Compound; Symmetry; Case; Theory; Remark; Relaxation volume for q = -2, E_F at the VBM [Å3]; Ω_rel for q = -2 with E_F at the conduction-band minimum [Å3]; Strain derivative of the defect formation energy, dE_f/dε, for biaxial tension in the (001) plane, q = -2, E_F at the VBM [meV/%]; Strain sensitivity of the charged-state formation energy at the VBM, q = -2, uniaxial tensile stress along [100], signed per unit tensile strain [meV/%]
HfO2; Pca2_1; scandium–scandium defect pair (Sc_Hf–Sc_Hf), energetically preferred configuration in each charge state; DD-r2SCAN; "the pair may not be bound; not checked against measurements"; 2.5; -1.2; -25; 37